Simulation summary

Li2O (Pnma), -1.5% uniaxial strain along [001] | PBEsol+D3(BJ) (remark: doubtful: the differences between the cells may be largely numerical noise or rounding) | electron effective mass: 0.77 m_e
CdSiAs2 (Amm2) | LAK (remark: doubtful: it includes the strain energy of another functional's geometry) | formation energy: 0.0 eV/atom [expt.: CdSiAs2 (I-42d): formation enthalpy -74.5 kJ/mol]
Ga2Zn4La (Cmmm, orthorhombic), 5 GPa | DFT-LDA | density of states within about 0.2 eV of the Fermi level: 0.313 states/eV per atom
MoTi (Pmmn, orthorhombic) | EAM (force field) | volume: 17 Å³/atom